[r2SCAN+rVV10] ZrCuAgTe3 (C2/m, #12): calculated VBM–CBM gap = 0.40 eV
[DFT-HSE06] Sb4BO16P3 (Cm, #8): calculated VBM–CBM gap = 1.14 eV
[r2SCAN+rVV10] AuErRaTe3 (Cmcm, #63) (remark: 4f levels left out): calculated VBM–CBM gap = 0.90 eV
[HSEsol] NbCaO4 (P-1, #2): calculated VBM–CBM gap = 4.78 eV
[HSEsol] Mg8Zn8Si16BiAs31 (P1, #1): calculated VBM–CBM gap = 1.59 eV
[HSE06+D3] Al(CH4ON2)(CH4PO3N2)(CH5PO3N2)2(OH)2 (P1, #1): calculated VBM–CBM gap = 5.44 eV
[DFT-PBEsol] SrNi3 (R-3m): calculated VBM–CBM gap = 0.00 eV
[DD-r2SCANH] W2CuTmO8 (P2/c, #13) (remark: 4f levels left out): calculated VBM–CBM gap = 2.14 eV